Computed values

DFT-PBEsol gives MgCd2S3 in P3m1 a V/N of 24.0 Å³ per atom.
PET-OMat-S (machine-learned potential) predicts that TiNbPtSi₃ in No. 38 (remark: without LO-TO splitting) has an ω_max(Γ) of 370 cm-1.
PBEsol+SOC predicts that TiZr₂Cu in No. 99 (constrained to the TiMo₂Cu lattice) has a mean density of states in a window of roughly ±0.2 eV centred on E_F of 1.123 states/eV per atom and an average Fermi velocity of 3.012 10⁵ m/s.
PET-OMAD-S (machine-learned potential) predicts that IrRh6Cd in P4/mmm (on the lattice of IrRh6Zn) has a compression modulus of 311 GPa.